TlZnScS3 (space group Cmcm), elements: metals; r²SCAN+rVV10; energy of the cheapest swap of two unlike atoms 1.79 eV
G-phase Ti₆Ni₁₆Si₇; r²SCAN; energy of the cheapest swap of two unlike atoms 1.79 eV
ordered Mg₀.₇₅Hg₀.₂₅Te (space group #215); r²SCAN+rVV10; energy of the cheapest swap of two unlike atoms -0.02 eV
MgGeAs2 (space group I-42d); r²SCAN; energy of the cheapest swap of two unlike atoms 1.23 eV
KCaP (space group #129); r²SCAN; energy of the cheapest swap of two unlike atoms 1.71 eV
K₃InP₂ (space group #72); r²SCAN; energy of the cheapest swap of two unlike atoms 2.05 eV
ordered ZnGeSb₀.₅P₁.₅ (space group #5); r²SCAN+rVV10; energy of the cheapest swap of two unlike atoms 0.89 eV
HfNi₁₂Ga₃ (space group #123); r²SCAN; energy of the cheapest swap of two unlike atoms 0.16 eV
AgMg₂InS₄ (space group #8); r²SCAN; energy of the cheapest swap of two unlike atoms 0.08 eV
Cu₂MgSiSeS₃ (space group #8); r²SCAN; energy of the cheapest swap of two unlike atoms 0.38 eV
monoclinic barium bismuthate (space group #12); r²SCAN; energy of the cheapest swap of two unlike atoms 1.86 eV
CsZn₄P₃ (space group #123); r²SCAN (remark: another defect is cheaper); energy of the cheapest swap of two unlike atoms 4.46 eV
BaLaCuS3 (space group Pnma); r²SCAN; energy of the cheapest swap of two unlike atoms 0.60 eV
Sr3InAs3 (space group Cmce), elements: metals; r²SCAN (remark: another defect is cheaper); energy of the cheapest swap of two unlike atoms 2.25 eV
BaCo₂B₂ (space group #139); r²SCAN; energy of the cheapest swap of two unlike atoms 2.88 eV
LiMgSb (space group P63mc); r²SCAN+rVV10; energy of the cheapest swap of two unlike atoms 0.47 eV
Mn8Ge (space group Fmmm); r²SCAN; energy of the cheapest swap of two unlike atoms 0.25 eV
BaMg₄Si₂ (space group #136), elements: metals; r²SCAN; energy of the cheapest swap of two unlike atoms 1.76 eV
CaGa2P2 (space group P63/mmc); r²SCAN; energy of the cheapest swap of two unlike atoms 3.23 eV
Ag2MgSiTe4 (space group I-42m); r²SCAN; energy of the cheapest swap of two unlike atoms 0.11 eV
SrCaSn (space group Pnma); r²SCAN; energy of the cheapest swap of two unlike atoms 0.41 eV
MnNi₁₄Al (space group #123); r²SCAN; energy of the cheapest swap of two unlike atoms -0.12 eV
InGe₆Se₈ (space group #148); r²SCAN+rVV10; energy of the cheapest swap of two unlike atoms 0.32 eV
Mn3FeCo4 (space group P4/mmm); r²SCAN; energy of the cheapest swap of two unlike atoms -0.54 eV